Computed values

| Formula | Space group | Case | Functional | Remark | Result |
|---|---|---|---|---|---|
| Sn3Pd4Mg2 | - | film, in (001) orientation,, about 9 Å thick ({0001} on the underlying hexagonal axes) | r²SCAN | - | calculated bandgap 0.00 eV |
| HgCdC4N4Se4 | P1, no. 1 | Bi_{Se}, 1 in 8 | r²SCAN | - | lattice constant a 4.737 Å; cell length b 8.906 Å; c-axis lattice parameter 8.592 Å; d_avg (doped site to nearest atom) 2.285 Å; change in average atomic volume 4.068 % |
| SnPt5P | P4/mmm, no. 123 | - | PBEsol | - | electronic DOS in a window of about ±0.4 eV centered on the Fermi energy 0.368 states/eV per atom |
| AlIn5As2P2Sb2 | Pm, no. 6 | - | PBEsol | - | mean atomic volume 28.4 Å3/atom |
| Hg4S2SeTe | I-42m, no. 121 | V_{Te}^{0}, 32-atom cell | evGW@r2SCAN | doubtful | calculated largest Eg near the Fermi energy 0.480 eV; calculated energy gap between occupied and unoccupied states 0.480 eV |
| Ti3Te4 | C2/m, no. 12 | - | MACE-MPA-0 (machine-learned potential) | - | mean atomic volume 24.5 Å3/atom |
| SnAg2Se3(010) surface | Cmc2_1, no. 36 | 11.0 Å film | PBEsol | - | electron affinity 4.91 eV |
| Cr3Si-type PtTa3 | - | - | SCAN | doubtful: the average over energy may be far from the value at the Fermi level itself, and can even change the other way | electronic DOS in a window of about ±0.4 eV centered on the Fermi energy 0.920 states/eV per atom |
| Co3Ni | Pmmn | (100) surface, 11.9 Å film | r2SCAN+rVV10 | - | magnetic moment 1.53 μB per atom |
| delafossite CuLaO2 | R-3m, no. 166 | W_{Cu}, 1 in 8 | mBEEF | doubtful: it includes the strain energy of another functional's geometry | substitution energy E_sub 3.79 eV |
| AuRbS2 | P4/mbm, no. 127 | - | PBEsol | - | C33 112.0 GPa; C44 10.01 GPa; νH 0.285; speed of sound (longitudinal, polycrystalline) 2.818 km/s; polycrystalline transverse sound velocity 1.544 km/s; Debye temperature (elastic) 173.0 K |
| TaZr3Ca4N8 | R-3m, no. 166 | W_{Zr}, 1 in 6 | r²SCAN | - | electronic DOS in a window of about ±0.4 eV centered on the Fermi energy 0.205 states/eV per atom |
| In4Sr3Ge2 | C2/m, no. 12 | - | PBEsol | - | electronic DOS in a window of about ±0.2 eV centered on the Fermi energy 0.241 states/eV per atom |
| PbLa3C | R-3m, no. 166 | Al_{Pb}, 1 in 7 | HISS | - | electronic DOS in a window of about ±0.4 eV centered on the Fermi energy 0.381 states/eV per atom |
| Au3Mn(0001) surface | P6_3/mmc, no. 194 | 9.4 Å film | r²SCAN | not the ground state | workfunction 4.78 eV |
| In4Ga3As4Sb3 | Cm | neutral Sb vacancy (site 2 of 3), 42-atom cell, from the pure elements | PBEsol | doubtful | ΔEf 1.12 eV |
| HgZn3Se2Te2 | Cm, no. 8 | - | PBEsol | - | formation energy per atom -0.42 eV per atom |
| PdPt2CaSr3 | R3m, no. 160 | - | PET-OMat-S (machine-learned potential) | - | formation energy per atom -0.68 eV per atom |
| PtRh2Fe(100) surface | I-4m2, no. 119 | 7.6 Å film | vdW-DF2 | - | electronic DOS in a window of about ±0.2 eV centered on the Fermi energy 1.399 states/eV per atom; spin polarization near EF -7.04 %; largest local spin magnetic moment μ_spin 3.015 μ_B |
| GaZn2Y3 | - | film, in (110) orientation,, about 8 Å thick, with In for the outermost Ga | HSE06 | - | electronic DOS in a window of about ±0.2 eV centered on the Fermi energy 0.605 states/eV per atom |
| Co3Mn4 | R-3, no. 148 | - | PBEsol+DMFT | - | largest lasting magnetic moment of any d shell in the paramagnetic regime 3.287 μ_B; largest instantaneous d-shell magnetic moment 3.508 μ_B |
| LaZnC | C2/m | Ga substituting for Zn, 1 in 8 | r²SCAN | - | lattice constant a 7.738 Å; cell length b 4.018 Å; c-axis lattice parameter 8.119 Å; average distance from the dopant site to its 3 nearest neighbors 2.446 Å; change in average atomic volume 0.105 % |
| V2NiSe4(010) surface | C2/m, no. 12 | 5.0 Å film | LDA | doubtful: it includes the strain energy of another functional's geometry | surface energy per unit area 0.73 J m-2 |
| Ti4NbRu5 | P4/mmm | (110) surface, 6.5 Å film | HSE06 | - | workfunction 4.60 eV |